{"compound": "clean W(110) surface", "system": "C atom (bonded to 2 H and C, and to 3 W of the surface) of intact adsorbed (2,4-dimethylpentadienyl)(ethylcyclopentadienyl)ruthenium, adsorbed at a surface density of 0.88 × 10¹⁴ per cm²", "method": "PBEsol ΔSCF on r2SCAN+rVV10 geometries", "remark": "not checked against measurements; partly dissociated, with a bond stretched by over 18%", "core-level C 1s binding-energy shift (relative to C bonded to 2 H, C and Ru in gaseous Ru(EtCp)(dmpd), after adding the adsorbate-free surface's work function) [eV]": 0.61}
{"compound": "clean Rh(111) surface", "system": "surface Rh atom (bonded to H and 9 Rh, and to Si of the adsorbate; 0.1 Å above the adsorbate-free surface's top heavy atom) beside reacted SiH2I2 (split into SiH (on Rh), H (on Rh) and 2 × I (on Rh)), adsorbed at a surface density of 1.01 × 10¹⁴ per cm²", "method": "RPBE ΔSCF on r2SCAN+rVV10 geometries", "remark": "its lab check passed, but had no case like this; other products may be lower", "Rh 3d5/2 binding energy (referenced to the Fermi level, calibrated to one measured line) [eV]": 307.05, "Rh 3d5/2 core-level shift with respect to the substrate line [eV]": -0.17}
{"compound": "dissociation step Mo(NH3)F2(ad) → MoF2(ad) + NH3(ad) on β-Mo2N(001) with mixed Mo/N termination", "method": "rev-vdW-DF2", "Mo-N separation at the saddle point for the dissociating bond [Å]": 2.68, "imaginary frequency of the transition state (magnitude, rigid slab) [cm⁻¹]": 56, "q_ads(TS), net Bader charge [e]": -0.39, "ZPE correction to E_a,fwd [eV]": -0.02}
{"compound": "conversion of HF and Si(OH)(SiH3)2(OSiH3) to SiF(OH)(SiH3)(OSiH3) and SiH4 in an aqueous medium", "system": "1 M undissociated species in pure water, implicit solvent only", "method": "LC-ωPBE-D3(BJ)/SMD//B3LYP-D4", "remark": "checked against only a few measurements; the continuum hydrates HF too weakly", "ΔG at 25 °C [kJ mol⁻¹]": -146.7}
{"compound": "an O vacancy near the interface of orthorhombic Hf0.5Zr0.5O2(100) on amorphous Al2O3", "system": "0.0 Å into the amorphous Al2O3 from interface 1, total charge 0, reaction: among the atoms of the O vacancy + H2, a step that breaks Al-H and Al-H and forms Zr-H and Hf-H", "method": "r2SCAN", "remark": "one path at one site in one model; the products have a lower arrangement; not checked against measurements", "reaction energy [eV]": 0.13}
{"compound": "Si(OEt)4 adsorbed on Si(100)-(2×1), with one Cl on each dimer atom", "system": "molecularly adsorbed at 0.85 per nm²", "method": "r2SCAN+rVV10", "E_def(surface) [eV]": 0.00, "adsorbate preparation energy [eV]": 0.04, "ΔE_int of the deformed adsorbate and slab [eV]": -0.59, "ΔE_c,nl on adsorption (nonlocal dispersion term) [eV]": -0.44}
{"compound": "gas-phase dissociative ionization e⁻ + ZnH(OiPr) → ZnH⁺ + OiPr + 2 e⁻", "method": "B2GP-PLYP-D3(BJ)//ωB97X-D3(BJ)", "remark": "not checked against measurements", "thermochemical threshold E_th(0 K) [eV]": 11.73}
{"compound": "beta-Ga2O3", "system": "Ge substitutional on Ga complexed with an O self-interstitial, ground-state structure at each charge state q", "method": "HSE06", "remark": "the pair may not be bound; the supercell may bias an open shell's anisotropy; not checked against measurements", "slope of defect formation energy vs. (001) biaxial tensile strain, charge state +2, Fermi level at VBM [meV/%]": -136, "slope of defect formation energy vs. tensile strain, uniaxial stress along [100], charge +2, Fermi level at the valence band edge [meV/%]": -18}
{"compound": "BH2I adsorbed on Mo(321)", "method": "r2SCAN+rVV10//rev-vdW-DF2", "remark": "the same calculation in rev-vdW-DF2 missed its lab check on binding energies", "ΔG of adsorption at 200 °C and a pressure of 10 Pa, harmonic adsorbate model [eV]": -2.38, "ΔG of adsorption at 300 °C and a pressure of 10 Pa, harmonic adsorbate model [eV]": -2.12, "ΔG of adsorption at 400 °C and a pressure of 10 Pa, harmonic adsorbate model [eV]": -1.86}
{"compound": "gas-phase dissociative ionization e⁻ + Y(iPr-fmd)2 → Y(iPr-fmd) + iPr-fmd⁺ (rearranged) + 2 e⁻", "system": "iPr-fmd: N,N'-diisopropylformamidinato", "method": "r2SCAN-D4//ωB97X-D3(BJ)", "remark": "not checked against measurements", "thermochemical threshold E_th(0 K) [eV]": 10.64}
{"compound": "Ti3Rh2In3", "space_group": "P-62m, No. 189", "system": "r²SCAN geometry", "method": "r2SCAN", "⟨v_F⟩ [×10⁵ m/s]": 3.36}
{"compound": "aqueous [Bi(C3H4N2)(OH)(H2O)5]²⁺", "system": "distorted pentagonal bipyramidal, singlet, ligand bound by 1 ring N, protonated at ring N; ligand, in any protonation state: imidazole", "method": "ωB97M-V/SMD//B3LYP-D4 with no outer waters", "Bi–N(ring) WBI": 0.42, "bond order between bismuth and coordinated OH⁻ from Wiberg analysis": 0.69, "WBI_min(Bi–OH2)": 0.10, "largest Bi–O(water) Wiberg bond index": 0.23}
{"compound": "Pd3B", "space_group": "Pnma", "method": "RPBE//rev-vdW-DF2", "remark": "not checked against measurements; counts from a falsely ferromagnetic state of an element", "harmonic-level free energy change on formation from the elements at 200 °C [eV per atom]": -0.281, "harmonic-level free energy change on formation from the elements at 300 °C [eV per atom]": -0.284, "harmonic-level free energy change on formation from the elements at 400 °C [eV per atom]": -0.287}
{"compound": "the aqueous equilibrium [Cu(H2O)4]⁺ + C3H4N2 ⇌ [Cu(C3H4N2)(H2O)3]⁺ + H2O", "system": "ligand, in any protonation state: pyrazole", "method": "ωB97M-V/SMD//B3LYP-D4 with no outer waters", "remark": "this method missed its lab check; the method's mean absolute error on like measurements is 8.1 log units", "log10 of the stability constant at 25 °C": 4.6, "standard Gibbs free energy change for the reaction at 25 °C [kJ mol⁻¹]": -26.1}
{"compound": "F + Te system (two neutral atoms in free space)", "system": "lowest-energy state found, with respect to the isolated atoms", "method": "scalar-relativistic PBE0", "remark": "not checked against measurements", "pair potential V(r) at r = 0.2 Å [eV]": 8544.7, "pair potential V(r) at r = 0.25 Å [eV]": 5260.6, "pair potential V(r) at r = 0.3 Å [eV]": 3467.3, "pair potential V(r) at r = 0.35 Å [eV]": 2416.1, "pair potential V(r) at r = 0.4 Å [eV]": 1735.3, "pair potential V(r) at r = 0.45 Å [eV]": 1258.8}
{"compound": "amorphous HfO2 with 6.7 OH/nm²", "system": "ZrCl4 adsorbed, lateral cell area: 1.19 nm²", "method": "transition-state theory on optB88-vdW//r2SCAN+rVV10", "remark": "not checked against measurements; includes a surface proton's move; one patch of a glass that a learned potential made", "Arrhenius desorption activation energy of the intact molecule at 250 °C [eV]": 2.33, "log10[k_des,mol (s⁻¹)] at 150 °C": -8.8, "log10[k_des,mol (s⁻¹)] at 250 °C": -3.5, "log10[k_des,mol (s⁻¹)] at 350 °C": 0.1, "log10[k_des,mol (s⁻¹)] at 450 °C": 2.6}